{"formula": "monoclinic SnLi₂Se₃", "sg": "#9", "case": "(010) surface plane", "xc": "r2SCAN+rVV10", "remark": "a learned potential puts a cut that couldn't be used 0.06 J/m² lower", "semilocal electron affinity [eV]": 3.98, "semilocal ionisation energy [eV]": 5.77}
{"formula": "LiPd2Ag3", "sg": "Cmmm", "case": "(131) surface", "xc": "DFT-r2SCAN", "work function [eV]": 4.4}
{"formula": "orthorhombic InHgCuTe₃", "sg": "#20", "xc": "the study of doping limits (r2SCAN+rVV10, against HSE06's band edges)", "p-type doping limit above the valence-band top [eV]": -0.05, "n-type doping limit below the conduction-band bottom [eV]": 0.20}
{"formula": "hexagonal Ga₄Au₆La", "sg": "#187", "xc": "DFT-r2SCAN", "volume [Å³ per atom]": 19}